Relaxed structures from a DFT study of these cases:
- Si on Ga's site with added H near the interface of Al2O3 on cation-terminated In0.5Ga0.5As(001)
- Si on Ga's site near the interface of Al2O3 on cation-terminated In0.5Ga0.5As(001)

They can include metastable forms and reference structures, such as a clean host or a free molecule. Learned potentials proposed many of the starting structures, and made any amorphous part.

A periodic cell (Al58As48Ga27H3In28O98Si, charge +2), relaxed in r2SCAN:
263
Lattice="11.849 0 0 0 11.7451 0 0.4268 0.5867 31.418" pbc="T T T"
In 6.528 5.624 0.016
In 0.464 0.109 0.056
Ga 9.095 3.132 0.106
O 7.885 10.595 0.139
Ga 2.661 3.308 0.241
In 11.438 6.582 0.273
In 6.13 0.046 0.462
Ga 2.9 9.154 0.848
Ga 8.975 9.264 0.85
As 4.386 4.728 1.507
As 7.648 1.796 1.654
As 10.257 4.698 1.666
As 7.532 7.454 1.742
As 1.682 1.655 1.821
As 1.549 7.448 1.824
As 10.551 10.767 1.881
As 4.417 10.608 2.002
In 5.916 3.242 3.06
In 11.889 3.19 3.113
Ga 9.013 0.341 3.21
Ga 3.103 6.059 3.175
Ga 8.874 6.052 3.235
In 5.986 8.933 3.272
In 0.073 9.089 3.299
Ga 2.997 0.322 3.384
As 1.69 4.604 4.618
As 7.63 10.505 4.612
As 4.455 1.771 4.705
As 10.298 1.806 4.706
As 7.512 4.596 4.68
As 10.29 7.545 4.663
As 4.326 7.561 4.728
As 1.675 10.514 4.781
In 6.019 0.203 6.102
In 11.867 0.266 6.138
Ga 3.029 3.18 6.136
In 0.09 6.09 6.082
In 5.96 6.091 6.147
Ga 8.943 9.034 6.111
Ga 8.905 3.189 6.161
Ga 3.005 9.041 6.208
As 1.651 1.711 7.603
As 7.567 1.685 7.625
As 4.366 4.633 7.634
As 10.324 4.641 7.582
As 1.631 7.553 7.634
As 7.573 7.571 7.6
As 4.393 10.521 7.615
As 10.288 10.501 7.602
Ga 2.995 0.228 9.049
Ga 8.967 6.096 9.023
Ga 8.928 0.211 9.059
In 5.96 3.151 9.079
In 11.896 3.167 9.063
Ga 2.999 6.086 9.072
In 5.948 9.012 9.056
In 11.858 9.019 9.07
As 4.324 1.706 10.545
As 10.315 1.67 10.539
As 7.619 4.622 10.509
As 4.369 7.522 10.548
As 1.618 10.495 10.526
As 7.548 10.478 10.518
As 1.622 4.648 10.561
As 10.301 7.51 10.564
Ga 8.858 8.946 11.934
Ga 2.946 8.975 11.941
In 5.924 11.946 11.932
In 11.906 0.224 12.02
Ga 2.96 3.174 12.001
Ga 8.985 3.171 11.971
In 6.046 6.091 11.97
In 11.899 6.069 12.083
As 4.311 10.447 13.35
As 7.553 1.692 13.393
As 4.463 4.593 13.412
As 10.232 10.392 13.375
As 1.565 1.771 13.529
As 7.567 7.54 13.541
As 10.29 4.595 13.577
As 1.611 7.606 13.554
Si 8.852 11.865 14.613
Ga 2.956 11.909 14.748
Ga 3.181 6.152 14.822
In 5.979 9.156 14.863
In 5.922 3.078 14.984
Ga 9.019 6.144 15.046
In 11.633 8.866 15.06
In 11.814 3.165 15.16
H 9.852 0.941 15.345
As 2.08 4.437 16.208
As 1.411 10.643 16.18
As 7.551 10.771 16.239
As 4.527 1.271 16.301
As 4.443 7.654 16.403
As 7.552 4.561 16.498
As 10.364 7.339 16.757
As 10.895 2.077 17.399
Ga 2.781 9.125 17.477
Ga 8.835 9.104 17.488
Ga 3.245 2.74 17.65
Ga 8.608 2.693 17.735
In 6.375 6.529 17.774
H 11.248 3.327 18.186
In 1.683 5.803 18.242
O 1.536 7.877 18.216
In 6.062 0.35 18.288
O 7.372 8.235 18.347
In 1.158 11.794 18.516
O 1.822 2.055 18.706
O 7.803 1.506 18.895
O 4.421 3.382 18.945
O 2.838 10.31 18.964
O 8.754 10.215 19.111
O 3.404 6.041 19.541
O 4.378 0.774 19.628
O 5.746 10.299 19.629
Al 7.251 9.347 19.737
O 0.857 4.664 19.806
Al 4.679 4.859 19.816
O 6.098 5.921 19.779
Al 0.931 8.394 19.754
O 11.289 9.27 19.796
Al 1.254 2.958 20.128
Al 10.187 10.717 20.147
Al 4.067 10.852 20.149
O 11.799 11.665 20.165
Al 4.461 2.289 20.634
Al 8.061 1.51 20.747
O 11.938 7.117 20.695
O 11.537 2.544 20.805
O 2.353 8.405 20.847
O 6.345 2.253 20.904
O 9.636 0.57 21.07
O 2.7 2.979 21.135
Al 3.182 6.897 21.063
O 7.234 8.282 21.183
Al 0.53 5.562 21.291
O 8.642 3.16 21.418
O 4.841 4.078 21.393
Al 6.28 6.767 21.371
Al 10.917 8.462 21.468
O 9.554 9.715 21.517
Al 11.483 0.901 21.71
O 3.253 10.674 21.786
Al 10.358 3.329 21.93
Al 6.791 3.728 21.925
O 7.4 11.943 21.892
O 2.211 5.712 21.995
O 4.641 6.983 21.981
O 4.381 1.225 22.201
O 10.98 4.977 22.197
O 1.325 0.986 22.411
O 7 5.483 22.353
Al 2.19 9.321 22.41
Al 3.128 4.125 22.481
O 9.851 7.464 22.487
Al 8.447 8.643 22.549
O 0.368 9.173 22.488
Al 6.06 1.101 22.638
Al 9.028 11.49 22.803
Al 2.937 12.14 22.857
O 10.895 11.507 23.076
O 11.07 2.346 23.22
O 6.605 2.721 23.359
Al 10.289 6.084 23.49
O 1.635 3.811 23.602
O 2.895 8.13 23.569
O 4.215 4.788 23.72
O 8.539 10.02 23.735
Al 1.123 2.108 23.826
O 7.597 7.731 23.846
Al 11.869 10.305 23.849
O 8.882 1.208 23.914
Al 3.827 6.594 23.866
O 1.861 10.392 24.041
Al 7.29 6.028 24.065
O 8.977 5.208 24.229
O 6.231 0.478 24.379
O 2.854 1.351 24.375
O 11.78 6.409 24.408
Al 7.391 1.794 24.619
Al 1.202 5.159 24.745
O 5.319 6.848 24.747
Al 10.355 1.688 24.886
Al 2.44 9.009 25.059
Al 8.184 8.965 25.141
O 12.136 1.467 25.23
O 2.653 5.996 25.245
O 11.052 9.586 25.224
Al 5.091 4.647 25.265
O 6.841 4.804 25.253
O 6.379 9.567 25.416
O 9.496 7.585 25.547
Al 8.585 4.16 25.707
Al 11.43 7.81 25.704
O 10.287 3.38 25.751
Al 3.733 1.483 25.916
Al 5.426 8.185 25.928
Al 6.11 11.246 25.864
O 4.68 3.032 25.976
O 7.878 2.544 26.078
O 1.278 8.346 26.174
O 3.753 8.785 26.182
O 9.772 0.514 26.252
O 1.074 4.329 26.307
O 4.599 11.811 26.54
O 8.623 9.716 26.721
Al 10.308 10.529 26.71
Al 0.767 1.066 26.852
O 4.562 5.368 26.9
Al 2.657 5.123 27.039
O 11.178 6.589 27.035
O 2.422 1.509 27.137
Al 11.448 3.685 27.086
Al 9.411 6.667 27.058
O 6.626 7.477 27.077
O 12.116 11.191 27.056
O 6.972 12.077 27.205
O 8.778 5.047 27.254
Al 8.492 1.283 27.369
Al 2.627 8.125 27.573
Al 4.893 3.671 27.753
O 11.566 2.087 27.86
O 1.948 6.483 27.97
Al 5.642 6.34 28.12
Al 7.663 8.841 28.057
O 3.14 3.828 28.218
O 10.851 9.454 28.207
Al 12.139 6.224 28.443
O 4.208 7.584 28.356
O 6.085 9.713 28.442
Al 5.443 12.113 28.368
O 4.939 2.098 28.475
O 8.856 2.667 28.541
O 6.312 4.619 28.459
O 8.896 7.467 28.474
Al 12.233 10.43 28.617
Al 8.057 4.222 28.721
O 11.779 4.512 28.679
O 1.985 9.542 28.663
Al 3.107 1.966 28.779
O 9.259 12.044 28.804
Al 10.561 1.437 29.221
O 3.737 11.911 29.156
Al 5.21 8.569 29.425
Al 10.023 8.478 29.469
O 8.467 9.504 29.535
O 6.194 7.112 29.74
O 11.462 7.194 29.676
O 11.76 11.789 29.708
Al 3.04 10.479 29.758
Al 8.101 11.164 29.796
O 6.544 12.031 29.833
O 1.729 2.144 29.916
Al 0.645 3.548 30.025
O 8.338 4.747 30.437
O 10.9 2.69 30.569
O 4.182 9.371 30.576
H 4.122 3.236 30.689
O 1.494 4.663 31.073
O 10.468 8.795 31.195
O 2.132 10.767 31.235

A periodic cell (Al58As48Ga27H3In28O98Si), relaxed in r2SCAN:
263
Lattice="11.849 0 0 0 11.7451 0 0.4268 0.5867 31.418" pbc="T T T"
In 6.533 5.625 0.028
In 0.471 0.109 0.068
Ga 9.103 3.131 0.109
O 7.885 10.589 0.14
Ga 2.668 3.307 0.253
In 11.437 6.6 0.282
In 6.141 0.058 0.466
Ga 2.919 9.166 0.868
Ga 8.982 9.271 0.862
As 4.393 4.737 1.528
As 7.658 1.807 1.669
As 10.266 4.707 1.674
As 1.689 1.662 1.838
As 1.557 7.463 1.84
As 7.542 7.462 1.759
As 10.56 10.774 1.896
As 4.434 10.625 2.019
In 0.059 3.213 3.136
In 5.934 3.264 3.091
Ga 9.033 0.361 3.236
Ga 3.115 6.077 3.202
Ga 8.894 6.069 3.258
In 6.01 8.958 3.298
In 0.093 9.109 3.331
Ga 3.016 0.343 3.408
As 1.701 4.629 4.648
As 7.65 10.535 4.638
As 4.472 1.793 4.733
As 10.321 1.832 4.73
As 7.532 4.623 4.709
As 4.345 7.586 4.746
As 10.309 7.565 4.691
As 1.697 10.541 4.808
In 6.049 0.238 6.145
In 0.106 6.116 6.135
Ga 8.97 9.068 6.147
In 11.899 0.302 6.181
Ga 3.048 3.211 6.174
Ga 8.933 3.221 6.201
In 5.987 6.13 6.187
Ga 3.038 9.073 6.244
As 1.681 1.748 7.647
As 10.335 4.676 7.637
As 7.594 7.623 7.632
As 10.318 10.536 7.632
As 7.6 1.72 7.66
As 4.393 4.666 7.66
As 1.66 7.59 7.661
As 4.436 10.548 7.651
Ga 3.052 0.271 9.096
Ga 8.97 0.253 9.114
In 6.004 3.204 9.123
In 11.913 3.194 9.129
Ga 3.032 6.127 9.112
Ga 8.978 6.157 9.086
In 6 9.067 9.136
In 11.905 9.071 9.115
As 4.403 1.738 10.583
As 10.327 1.705 10.598
As 1.654 4.695 10.583
As 7.615 4.702 10.564
As 4.409 7.561 10.589
As 10.333 7.582 10.6
As 1.671 10.548 10.552
As 7.611 10.527 10.594
In 6.011 0.264 12.041
Ga 3.018 3.22 12.014
Ga 8.966 3.226 12.029
Ga 3 9.035 11.983
In 11.928 0.233 12.083
In 6.035 6.136 12.095
In 11.923 6.127 12.113
Ga 8.92 9.002 12.053
As 4.387 10.48 13.394
As 1.636 1.818 13.492
As 7.571 1.814 13.505
As 4.41 4.641 13.506
As 10.322 10.426 13.505
As 10.345 4.628 13.577
As 1.656 7.642 13.564
As 7.619 7.582 13.615
H 10.304 1.449 13.75
Si 9.352 0.614 14.596
Ga 3.064 0.282 14.735
Ga 3.074 6.145 14.942
In 6.067 9.24 14.968
In 5.928 3.187 15.071
In 11.935 3.222 15.147
Ga 9.014 6.069 15.078
In 11.8 8.95 15.121
As 1.603 10.702 16.197
As 7.648 10.946 16.186
As 4.466 1.441 16.357
As 4.525 7.614 16.37
As 7.631 4.548 16.546
As 1.791 4.733 16.499
As 10.37 1.582 16.559
As 10.351 7.433 16.723
Ga 2.909 9.073 17.414
Ga 8.753 9.199 17.461
Ga 3.074 2.922 17.636
In 6.42 6.479 17.793
In 0.477 0.453 18.048
Ga 8.845 2.832 18.026
In 6.127 0.355 18.246
O 1.537 8.019 18.152
In 0.505 6.202 18.311
O 7.378 8.221 18.343
O 1.619 2.135 18.586
O 7.845 1.513 18.946
O 4.352 3.348 18.939
H 9.674 3.695 19.014
O 2.816 10.051 19.089
O 8.755 10.2 19.122
O 3.388 6.039 19.51
O 4.368 0.716 19.593
Al 1.369 8.997 19.592
Al 7.241 9.313 19.747
O 5.741 10.255 19.663
O 0.746 4.639 19.77
Al 4.6 4.856 19.781
O 6.09 5.856 19.787
O 11.518 9.355 19.83
O 11.679 11.781 19.968
Al 1.169 2.969 20.076
Al 10.207 10.662 20.129
Al 4.061 10.809 20.14
O 11.824 6.979 20.475
Al 4.408 2.258 20.568
Al 8.033 1.489 20.76
O 11.487 2.518 20.827
O 6.299 2.222 20.916
O 2.297 8.336 20.948
Al 3.128 6.828 20.998
O 9.599 0.507 21.125
O 2.626 2.942 21.083
O 7.231 8.222 21.182
Al 0.49 5.53 21.255
Al 11.034 8.359 21.336
O 4.779 4.045 21.37
Al 6.229 6.729 21.359
O 9.618 9.556 21.41
O 8.593 3.113 21.51
Al 11.448 0.864 21.646
O 3.224 10.633 21.8
Al 6.735 3.705 21.919
O 7.367 11.938 21.929
Al 10.322 3.301 21.95
O 2.157 5.674 21.995
O 4.583 6.944 21.987
O 4.33 1.218 22.172
O 10.99 4.924 22.237
O 1.277 0.934 22.392
Al 3.103 4.088 22.432
O 6.957 5.455 22.361
O 9.928 7.407 22.471
Al 8.524 8.567 22.492
O 0.368 9.068 22.519
Al 2.188 9.262 22.471
Al 6.009 1.106 22.615
Al 9.004 11.506 22.814
Al 2.903 12.12 22.818
O 10.887 11.453 23.041
O 11.038 2.325 23.253
O 6.544 2.713 23.372
Al 10.307 6.043 23.494
O 1.636 3.754 23.607
O 2.91 8.107 23.635
O 4.191 4.755 23.698
O 8.577 9.974 23.671
Al 1.074 2.067 23.798
Al 3.838 6.565 23.804
O 7.633 7.698 23.827
Al 11.834 10.232 23.821
O 8.857 1.179 23.958
Al 7.295 6 24.05
O 1.819 10.338 24.073
O 8.977 5.185 24.242
O 6.189 0.47 24.382
O 2.827 1.291 24.362
O 11.784 6.367 24.442
Al 7.351 1.787 24.613
Al 1.214 5.112 24.73
O 5.315 6.815 24.732
Al 10.34 1.679 24.902
Al 8.201 8.944 25.096
Al 2.429 8.984 25.1
O 12.119 1.453 25.239
Al 5.067 4.644 25.244
O 11.046 9.556 25.239
O 6.827 4.79 25.254
O 2.661 5.945 25.255
O 6.379 9.546 25.394
O 9.497 7.564 25.555
Al 8.562 4.144 25.713
Al 11.43 7.771 25.709
O 10.262 3.358 25.785
Al 3.719 1.458 25.888
Al 5.422 8.16 25.897
Al 6.099 11.227 25.855
O 4.657 3.02 25.969
O 7.852 2.525 26.081
O 1.271 8.315 26.217
O 3.754 8.756 26.221
O 9.773 0.497 26.277
O 1.062 4.303 26.311
O 4.594 11.797 26.547
O 8.614 9.699 26.698
Al 10.309 10.504 26.703
Al 0.765 1.046 26.847
O 4.56 5.355 26.907
Al 2.647 5.104 27.024
O 2.419 1.487 27.13
Al 11.445 3.663 27.093
Al 9.4 6.649 27.059
O 11.164 6.566 27.056
O 6.594 7.47 27.086
O 12.119 11.171 27.068
O 6.968 12.048 27.209
O 8.75 5.037 27.261
Al 8.482 1.271 27.372
Al 2.623 8.094 27.602
Al 4.885 3.657 27.74
O 11.573 2.067 27.875
O 1.942 6.45 27.987
Al 7.648 8.834 28.037
Al 5.623 6.327 28.131
O 3.131 3.808 28.213
O 10.839 9.448 28.217
O 4.187 7.555 28.412
O 6.071 9.706 28.446
Al 5.435 12.096 28.361
O 4.938 2.086 28.474
O 8.834 2.658 28.546
O 6.295 4.607 28.479
Al 12.131 6.203 28.454
O 8.881 7.46 28.47
Al 12.228 10.412 28.626
Al 8.04 4.213 28.727
O 11.771 4.492 28.691
O 1.977 9.521 28.695
Al 3.104 1.951 28.765
O 9.251 12.041 28.824
Al 10.568 1.414 29.23
O 3.73 11.897 29.155
Al 5.209 8.56 29.438
Al 10.006 8.47 29.467
O 8.45 9.496 29.525
O 11.451 7.18 29.687
O 11.762 11.77 29.725
O 6.202 7.107 29.752
Al 3.039 10.469 29.771
Al 8.09 11.153 29.797
O 6.534 12.021 29.839
O 1.739 2.129 29.923
Al 0.652 3.532 30.027
O 8.34 4.743 30.443
O 10.905 2.674 30.577
O 4.192 9.374 30.594
H 4.137 3.252 30.699
O 1.498 4.649 31.077
O 10.462 8.803 31.191
O 2.146 10.772 31.255

A periodic cell (Al58As48Ga27H3In28O98Si, charge +1, net moment 1 μB), relaxed in r2SCAN:
263
Lattice="11.849 0 0 0 11.7451 0 0.4268 0.5867 31.418" pbc="T T T"
In 0.477 0.11 0.04
In 6.546 5.615 0.006
Ga 9.115 3.126 0.094
O 7.888 10.586 0.128
Ga 2.669 3.301 0.231
In 11.452 6.595 0.263
In 6.146 0.056 0.447
Ga 8.99 9.269 0.838
Ga 2.928 9.166 0.852
As 4.398 4.735 1.513
As 7.666 1.802 1.657
As 10.275 4.708 1.661
As 7.553 7.457 1.741
As 1.697 1.656 1.824
As 1.568 7.462 1.827
As 10.566 10.775 1.879
As 4.442 10.627 2.009
In 0.066 3.212 3.114
In 5.941 3.263 3.071
Ga 9.039 0.358 3.223
Ga 3.124 6.076 3.188
Ga 8.903 6.069 3.243
In 6.021 8.955 3.276
In 0.1 9.109 3.309
Ga 3.022 0.343 3.396
As 1.708 4.626 4.632
As 7.656 10.532 4.624
As 4.478 1.797 4.718
As 10.328 1.834 4.714
As 7.541 4.62 4.693
As 4.355 7.589 4.731
As 10.315 7.57 4.675
As 1.705 10.536 4.795
In 6.057 0.241 6.132
In 0.112 6.117 6.119
Ga 8.978 9.071 6.141
In 11.906 0.304 6.166
Ga 3.055 3.213 6.168
Ga 8.94 3.222 6.194
In 5.995 6.131 6.173
Ga 3.048 9.073 6.239
As 1.689 1.745 7.633
As 7.609 1.718 7.648
As 4.401 4.671 7.646
As 10.343 4.68 7.623
As 1.669 7.587 7.646
As 7.603 7.621 7.619
As 10.326 10.541 7.619
As 4.445 10.553 7.639
Ga 3.059 0.273 9.1
Ga 8.981 0.255 9.117
In 6.013 3.207 9.114
In 11.923 3.197 9.119
Ga 3.041 6.13 9.113
Ga 8.985 6.159 9.087
In 6.01 9.071 9.13
In 11.914 9.073 9.107
As 1.676 10.547 10.544
As 4.413 1.743 10.572
As 10.34 1.712 10.589
As 1.661 4.695 10.573
As 7.624 4.701 10.555
As 4.419 7.569 10.578
As 10.344 7.586 10.588
As 7.621 10.527 10.587
In 6.021 0.271 12.041
Ga 3.029 3.225 12.018
Ga 8.978 3.231 12.033
Ga 3.007 9.037 11.988
In 11.934 0.238 12.089
In 6.044 6.14 12.094
In 11.933 6.132 12.114
Ga 8.931 9.004 12.057
As 4.397 10.485 13.385
As 1.647 1.822 13.486
As 7.58 1.819 13.498
As 4.419 4.648 13.5
As 10.334 10.425 13.504
As 10.356 4.633 13.571
As 1.667 7.643 13.56
As 7.632 7.58 13.607
H 10.309 1.444 13.746
Si 9.357 0.614 14.6
Ga 3.075 0.283 14.743
Ga 3.085 6.148 14.947
In 6.079 9.246 14.967
In 5.942 3.197 15.069
Ga 9.027 6.073 15.092
In 11.811 8.951 15.125
In 11.945 3.226 15.152
As 1.61 10.705 16.193
As 7.659 10.953 16.172
As 4.483 1.448 16.348
As 4.538 7.62 16.365
As 7.642 4.552 16.545
As 1.801 4.734 16.495
As 10.382 1.585 16.556
As 10.365 7.437 16.725
Ga 2.921 9.078 17.412
Ga 8.764 9.207 17.46
Ga 3.085 2.919 17.64
In 6.431 6.484 17.797
Ga 8.858 2.833 18.03
In 0.489 0.45 18.055
O 1.545 8.025 18.141
In 6.134 0.364 18.262
In 0.533 6.202 18.328
O 7.386 8.23 18.334
O 1.629 2.135 18.58
O 7.858 1.511 18.94
O 4.365 3.35 18.93
H 9.685 3.705 19.008
O 2.826 10.056 19.08
O 8.762 10.209 19.111
O 3.388 6.037 19.501
O 4.371 0.72 19.58
Al 1.376 9.002 19.586
O 5.754 10.268 19.649
Al 7.253 9.318 19.745
O 0.756 4.633 19.768
Al 4.605 4.858 19.777
O 6.093 5.859 19.779
O 11.523 9.352 19.815
O 11.69 11.778 19.968
Al 1.177 2.963 20.075
Al 10.215 10.664 20.127
Al 4.069 10.812 20.137
O 11.835 6.974 20.462
Al 4.417 2.258 20.567
Al 8.041 1.487 20.759
O 11.491 2.516 20.814
O 6.307 2.219 20.904
O 2.304 8.336 20.936
Al 3.134 6.826 20.992
O 9.606 0.504 21.119
O 2.636 2.939 21.077
O 7.235 8.223 21.172
Al 0.497 5.526 21.254
Al 11.04 8.355 21.325
O 4.788 4.043 21.362
Al 6.236 6.729 21.356
O 9.622 9.55 21.395
O 8.599 3.111 21.501
Al 11.452 0.868 21.652
O 3.231 10.629 21.789
Al 10.328 3.301 21.942
Al 6.742 3.702 21.913
O 7.373 11.933 21.921
O 2.164 5.672 21.989
O 4.588 6.94 21.978
O 4.338 1.208 22.162
O 10.996 4.921 22.232
O 1.286 0.932 22.384
Al 3.109 4.086 22.427
O 6.963 5.451 22.352
O 9.935 7.402 22.459
Al 8.532 8.563 22.484
O 0.375 9.066 22.505
Al 2.195 9.258 22.462
Al 6.015 1.099 22.611
Al 9.008 11.503 22.811
Al 2.91 12.113 22.812
O 10.892 11.448 23.036
O 11.046 2.313 23.236
O 6.549 2.708 23.363
Al 10.312 6.043 23.488
O 1.642 3.752 23.598
O 2.917 8.102 23.625
O 4.198 4.751 23.69
O 8.585 9.97 23.662
Al 1.087 2.063 23.793
Al 3.845 6.561 23.798
O 7.639 7.694 23.816
Al 11.841 10.227 23.811
O 8.861 1.179 23.951
Al 7.3 5.997 24.042
O 1.828 10.335 24.061
O 8.983 5.181 24.232
O 6.195 0.467 24.376
O 2.835 1.289 24.354
O 11.793 6.366 24.432
Al 7.354 1.785 24.61
Al 1.221 5.111 24.722
O 5.325 6.809 24.723
Al 10.347 1.673 24.891
Al 8.208 8.94 25.088
Al 2.438 8.982 25.091
O 12.127 1.452 25.23
Al 5.076 4.638 25.235
O 6.835 4.783 25.245
O 2.671 5.942 25.247
O 11.054 9.55 25.229
O 6.387 9.542 25.386
O 9.504 7.559 25.543
Al 8.571 4.139 25.701
Al 11.44 7.768 25.698
O 10.27 3.352 25.77
Al 6.105 11.221 25.847
Al 3.727 1.454 25.88
Al 5.431 8.155 25.887
O 4.665 3.015 25.962
O 7.858 2.521 26.079
O 1.28 8.313 26.208
O 3.764 8.752 26.211
O 9.781 0.492 26.265
O 1.07 4.302 26.302
O 4.6 11.793 26.541
O 8.623 9.693 26.69
Al 10.317 10.499 26.692
Al 0.77 1.043 26.838
O 4.57 5.35 26.899
Al 2.656 5.101 27.014
Al 9.408 6.643 27.047
O 11.172 6.563 27.044
O 2.426 1.484 27.121
Al 11.451 3.661 27.078
O 6.602 7.466 27.078
O 12.126 11.169 27.056
O 6.974 12.043 27.2
O 8.763 5.029 27.252
Al 8.489 1.261 27.358
Al 2.631 8.091 27.591
Al 4.894 3.654 27.732
O 11.582 2.067 27.867
O 1.951 6.447 27.979
Al 7.659 8.826 28.028
Al 5.631 6.322 28.12
O 3.139 3.805 28.207
O 10.847 9.443 28.208
Al 5.439 12.095 28.348
Al 12.14 6.2 28.439
O 4.196 7.553 28.404
O 6.086 9.703 28.444
O 4.945 2.084 28.47
O 8.861 2.648 28.543
O 6.308 4.601 28.471
O 8.891 7.451 28.461
Al 12.233 10.412 28.615
Al 8.053 4.203 28.712
O 11.775 4.49 28.68
O 1.982 9.518 28.686
Al 3.112 1.948 28.752
O 9.253 12.03 28.809
O 3.736 11.896 29.147
Al 10.555 1.424 29.21
Al 5.218 8.556 29.428
Al 10.016 8.463 29.454
O 8.46 9.484 29.523
O 6.208 7.102 29.744
O 11.46 7.173 29.675
O 11.761 11.774 29.711
Al 3.045 10.466 29.758
Al 8.091 11.142 29.78
O 6.538 12.019 29.828
O 1.752 2.132 29.92
Al 0.657 3.531 30.01
O 8.349 4.733 30.433
O 10.912 2.673 30.571
O 4.2 9.373 30.586
H 4.155 3.256 30.693
O 1.497 4.644 31.073
O 10.477 8.797 31.181
O 2.153 10.771 31.246
